Simulation summary

When the magnesium iron oxide Mg$_{4}$FeO$_{5}$ [P$\bar{1}$] is calculated with r2SCAN+U, the single-crystal elastic constant C11 is 339 GPa, the single-crystal elastic constant C12 is 73.3 GPa, the single-crystal elastic constant C13 is 93.2 GPa, the single-crystal elastic constant C22 is 349 GPa, the single-crystal elastic constant C23 is 91.9 GPa and the single-crystal elastic constant C33 is 312 GPa.
We ran r2SCAN on SmMoO$_{4}$Br [P$\bar{1}$] and found that its single-crystal elastic constant C44 is 8.8 GPa, its single-crystal elastic constant C55 is 28.4 GPa, its single-crystal elastic constant C66 is 10.4 GPa, its single-crystal elastic constant C14 is 3.7 GPa, its single-crystal elastic constant C15 is 4.6 GPa and its single-crystal elastic constant C16 is -6.0 GPa.
We ran r2SCAN on Sr$_{2}$Mn$_{2}$Si$_{2}$C [C2/m] and found that its single-crystal elastic constant C46 is 4.3 GPa.
We ran r2SCAN on Y2Ga2Si [C2/m] and found that its single-crystal elastic constant C46 is 0.8 GPa.